First-principles data

Ag5BiTe6 [C2/m], (010) surface, 12.4 Å film / DFT (PBEsol) / surface energy: 0.5 J/m2
Mg4Zn3 [P63/m], (0001)-oriented surface, 6.9 Å thick film / optB88-vdW (remark: doubtful: it includes the strain energy of another functional's geometry) / surface energy: 0.9 J/m2
BeP2 [P41212], (001)-oriented surface, 17.0 Å thick film / PET-OMat-S (machine-learned potential) / surface energy: 0.7 J/m2
Ba2Cu2BiS5 [C2/m], (010) surface, 8.1 Å film / HSE06 hybrid DFT (remark: doubtful: it includes the strain energy of another functional's geometry) / surface energy: 0.4 J/m2
RuRhAl2 [Fm-3m], (110)-oriented surface, 8.4 Å thick film / MACE-MPA-0 (machine-learned potential) / surface energy: 2.3 J/m2
Ti3Cu2Ga [P4/mmm], (101)-oriented surface, 10.8 Å thick film / HSE06 hybrid DFT (remark: doubtful: it includes the strain energy of another functional's geometry) / surface energy: 2.1 J/m2
CuGeAsSe [R3m], (11-20) surface, 7.9 Å film / BEEF-vdW (remark: doubtful: it includes the strain energy of another functional's geometry) / surface energy: 0.5 J/m2
ZrTi2WN2 [Amm2], (010)-oriented surface, 6.9 Å thick film / PET-OMAD-S (machine-learned potential) / surface energy: 2.0 J/m2
CsAuC2 [P4/mmm], (110) surface, 10.0 Å film / optB88-vdW (remark: doubtful: it includes the strain energy of another functional's geometry) / surface energy: 0.2 J/m2
Ti2TaC2N [P-3m1], (10-10)-oriented surface, 8.0 Å thick film / MACE-MPA-0 (machine-learned potential) / surface energy: 3.2 J/m2
LaCrS3 [Pnma], (001) surface, 6.5 Å film / PBEsol+SOC (remark: doubtful: it includes the strain energy of another functional's geometry) / surface energy: 0.9 J/m2
Zr2Ni2In [Cmmm], (110) surface, 11.3 Å film / r2SCAN+rVV10 / surface energy: 2.3 J/m2
K3Na3Bi2 [P3m1], (11-20) surface, 14.1 Å film / DFT-LDA (remark: doubtful: it includes the strain energy of another functional's geometry) / surface energy: 0.4 J/m2
LaPdIn [P-62m], (10-10)-oriented surface, 19.7 Å thick film / HSE06 hybrid DFT (remark: doubtful: it includes the strain energy of another functional's geometry) / surface energy: 1.1 J/m2
Mg2Pd3Zn [P4/mmm], (101)-oriented surface, 11.4 Å thick film / PET-OMat-S (machine-learned potential) / surface energy: 1.3 J/m2
TiV2NiSi2 [R-3m], (11-20)-oriented surface, 3.7 Å thick film / r2SCAN meta-GGA / surface energy: 1.6 J/m2
SrPdNiZn [R3m], (11-20)-oriented surface, 6.4 Å thick film / r2SCAN meta-GGA / surface energy: 1.1 J/m2
K2PuCl6 [C2/m], (110) surface, 17.6 Å film / LDA+U (remark: doubtful: it includes the strain energy of another functional's geometry) / surface energy: 0.1 J/m2
Mg3Hf2 [R-3m], (11-20)-oriented surface, 11.1 Å thick film / DFT-LDA (remark: doubtful: it includes the strain energy of another functional's geometry) / surface energy: 1.5 J/m2
LaRuFeSi2 [I-4m2], (100)-oriented surface, 8.2 Å thick film / r2SCAN meta-GGA (remark: doubtful) / surface energy: 1.8 J/m2
HfZrCu3 [Cmcm], (001)-oriented surface, 8.4 Å thick film / vdW-DF3-opt2 (remark: doubtful: it includes the strain energy of another functional's geometry) / surface energy: 2.1 J/m2
Al2AsSb [R-3m], (010)-oriented surface, 3.8 Å thick film / PET-OMat-S (machine-learned potential) / surface energy: 0.3 J/m2
TaTi2Si3 [P2/m], (100)-oriented surface, 11.2 Å thick film / DFT (PBEsol) / surface energy: 2.0 J/m2
NbIrCuAl [F-43m], (110)-oriented surface, 8.7 Å thick film / WC (remark: doubtful: it includes the strain energy of another functional's geometry) / surface energy: 2.1 J/m2
Ba2TlPCl2 [P-6m2], (11-20)-oriented surface, 8.9 Å thick film / DFT (PBEsol) / surface energy: 0.4 J/m2
Mn [P63/mmc], (0001) surface, 15.9 Å film / PET-MAD-S 1.6 (machine-learned potential) / surface energy: 3.1 J/m2
LaPt2Zn4 [P42/mnm], (100)-oriented surface, 11.3 Å thick film / WC (remark: doubtful: it includes the strain energy of another functional's geometry) / surface energy: 2.0 J/m2
Mo2GaC [R3m], (11-20)-oriented surface, 7.5 Å thick film / DFT (PBEsol) / surface energy: 2.5 J/m2
Rb2CaSn2Se4 [C2/m], (010)-oriented surface, 8.3 Å thick film / BLYP (remark: doubtful: it includes the strain energy of another functional's geometry) / surface energy: 0.2 J/m2
KNa2P [Pmmn], (100)-oriented surface, 4.9 Å thick film / r2SCAN+rVV10 / surface energy: 0.5 J/m2
RuNi3Cu2 [P3m1], (11-20) surface, 6.3 Å film / PET-OMat-S (machine-learned potential) / surface energy: 2.1 J/m2
Cd2GeSe4 [I-42m], (101) surface, 5.2 Å film / r2SCAN meta-GGA / surface energy: 0.3 J/m2